[B2GP-PLYP-D3(BJ)//ωB97X-D3(BJ)] gas-phase dissociative ionization e⁻ + ZnCl(OiPr) → ZnCl + OiPr⁺ (rearranged) + 2 e⁻ (remark: not checked against measurements): thermochemical threshold energy at 0 K = 9.24 eV
[CCSD(T)//ωB97X-D3(BJ)] gas-phase ion-pair formation e⁻ + ScEtCl2 → ScEtCl⁺ (rearranged) + Cl⁻ + e⁻ (remark: not checked against measurements): thermochemical threshold energy at 0 K = 8.11 eV